{"formula": "2H-MoS2", "sg": "P63/mmc", "case": "N on S's site next to Se on S's site", "xc": "HSE06", "remark": "N_S–Se_S(-1) has its parts in two layers", "(0/−1) defect level above the top of the valence band [eV]": 0.28, "(0/−1) defect level below the bottom of the conduction band [eV]": 1.16}
{"formula": "tetragonal TiPbO3", "sg": "P4mm, no. 99", "case": "Tl incorporated on the Pb sublattice (Tl_Pb)", "xc": "r²SCAN with HSE06 band edges", "remark": "further charges may be stable", "(+1/−1) defect level above the top of the valence band [eV]": 0.67, "(+1/−1) defect level below the bottom of the conduction band [eV]": 2.39}
{"formula": "tetragonal Ga2ZnGeN4", "sg": "I-42m, no. 121", "case": "vacant Ge site (Vac_Ge)", "xc": "HSE06", "remark": "further charges may be stable", "(+1/0) defect level above the top of the valence band [eV]": 1.73, "(+1/0) defect level below the bottom of the conduction band [eV]": 1.26, "(0/−2) defect level above the top of the valence band [eV]": 2.57, "(0/−2) defect level below the bottom of the conduction band [eV]": 0.42, "(−2/−3) defect level above the top of the valence band [eV]": 2.97, "(−2/−3) defect level below the bottom of the conduction band [eV]": 0.02}
{"formula": "Ag6W3O8(TeO3)4", "sg": "C2/c", "case": "interstitial H", "xc": "HSE06", "(+1/−1) defect level above the top of the valence band [eV]": 2.88, "(+1/−1) defect level below the bottom of the conduction band [eV]": 1.01}
{"formula": "SrTiO3", "sg": "Imma", "case": "Nb on Ti's site", "xc": "HSE06", "remark": "By its imaginary polar vibration the perfect crystal would distort at 0 K, and these numbers are for the undistorted form", "(+1/0) defect level above the top of the valence band [eV]": 3.38, "(+1/0) defect level below the bottom of the conduction band [eV]": 0.00}
{"formula": "Cd4TeSe3", "sg": "Pmm2", "case": "F on Se's site, site 1d at 0.5 0.5 0.28", "xc": "HSE06", "(+1/0) defect level above the top of the valence band [eV]": 1.27, "(+1/0) defect level below the bottom of the conduction band [eV]": 0.01}
{"formula": "tetragonal Sr3GeO5", "sg": "P4/ncc, no. 130", "case": "vacant O site (Vac_O), site 4c at 0.25 0.25 0.29", "xc": "r²SCAN with HSE06 band edges", "remark": "further charges may be stable", "(+2/+1) defect level above the top of the valence band [eV]": 2.90, "(+2/+1) defect level below the bottom of the conduction band [eV]": 1.73, "(+1/0) defect level above the top of the valence band [eV]": 4.08, "(+1/0) defect level below the bottom of the conduction band [eV]": 0.54}
{"formula": "rhombohedral BiCsF6", "sg": "R-3, no. 148", "case": "vacant F site (Vac_F)", "xc": "HSE06", "(+1/0) defect level above the top of the valence band [eV]": 2.92, "(+1/0) defect level below the bottom of the conduction band [eV]": 2.48, "(0/−1) defect level above the top of the valence band [eV]": 4.45, "(0/−1) defect level below the bottom of the conduction band [eV]": 0.95}
{"formula": "cubic Zn4P6ON12", "sg": "I-43m, no. 217", "case": "Pm incorporated on the Zn sublattice (Pm_Zn)", "xc": "r²SCAN with HSE06 band edges", "remark": "further charges may be stable; 4f levels left out", "(+1/0) defect level above the top of the valence band [eV]": 3.89, "(+1/0) defect level below the bottom of the conduction band [eV]": 0.74}
{"formula": "orthorhombic Mg2SeO3F2", "sg": "Pnma, no. 62", "case": "interstitial H (H_i)", "xc": "HSE06", "(+1/0) defect level above the top of the valence band [eV]": 3.24, "(+1/0) defect level below the bottom of the conduction band [eV]": 3.57, "(0/−1) defect level above the top of the valence band [eV]": 3.95, "(0/−1) defect level below the bottom of the conduction band [eV]": 2.85}
{"formula": "tetragonal CdMg4S5", "sg": "I-4m2, no. 119", "case": "Cd on the S site (Cd_S), site 4f at 0 0.5 0.05", "xc": "DD-RSH-CAM", "(+1/0) defect level above the top of the valence band [eV]": 3.26, "(+1/0) defect level below the bottom of the conduction band [eV]": 1.47, "(0/−1) defect level above the top of the valence band [eV]": 4.31, "(0/−1) defect level below the bottom of the conduction band [eV]": 0.41}
{"formula": "orthorhombic Ge2ON2", "sg": "Cmc2_1, no. 36", "case": "Sb incorporated on the Ge sublattice (Sb_Ge)", "xc": "r²SCAN with HSE06 band edges", "(+1/0) defect level above the top of the valence band [eV]": 3.17, "(+1/0) defect level below the bottom of the conduction band [eV]": 1.26, "(0/−1) defect level above the top of the valence band [eV]": 3.22, "(0/−1) defect level below the bottom of the conduction band [eV]": 1.21}
{"formula": "monoclinic Tb3ONSe2", "sg": "C2/m, no. 12", "case": "vacant Tb site (Vac_Tb), site 4i at 0.19 0 0.68", "xc": "r²SCAN with HSE06 band edges", "remark": "4f levels left out", "(+3/+2) defect level above the top of the valence band [eV]": 0.36, "(+3/+2) defect level below the bottom of the conduction band [eV]": 2.57, "(+2/+1) defect level above the top of the valence band [eV]": 0.39, "(+2/+1) defect level below the bottom of the conduction band [eV]": 2.55, "(−2/−3) defect level above the top of the valence band [eV]": 1.44, "(−2/−3) defect level below the bottom of the conduction band [eV]": 1.49}
{"formula": "triclinic Te2O3F2", "sg": "P-1, no. 2", "case": "interstitial Te (Te_i)", "xc": "HSE06", "(+6/+4) defect level above the top of the valence band [eV]": 0.91, "(+6/+4) defect level below the bottom of the conduction band [eV]": 3.74, "(+4/+2) defect level above the top of the valence band [eV]": 1.82, "(+4/+2) defect level below the bottom of the conduction band [eV]": 2.84, "(+2/0) defect level above the top of the valence band [eV]": 2.35, "(+2/0) defect level below the bottom of the conduction band [eV]": 2.31}
{"formula": "rhombohedral GaInZnO4", "sg": "R3m, no. 160", "case": "Ir incorporated on the Zn sublattice (Ir_Zn)", "xc": "r²SCAN with HSE06 band edges", "remark": "further charges may be stable", "(+3/+2) defect level above the top of the valence band [eV]": 1.36, "(+3/+2) defect level below the bottom of the conduction band [eV]": 1.65, "(+2/+1) defect level above the top of the valence band [eV]": 2.00, "(+2/+1) defect level below the bottom of the conduction band [eV]": 1.01}
{"formula": "SrCaSe2", "sg": "P4/nmm", "case": "Ca vacancy", "xc": "HSE06", "remark": "further charges may be stable", "(+2/0) defect level above the top of the valence band [eV]": 0.60, "(+2/0) defect level below the bottom of the conduction band [eV]": 2.40, "(0/−2) defect level above the top of the valence band [eV]": 0.68, "(0/−2) defect level below the bottom of the conduction band [eV]": 2.32}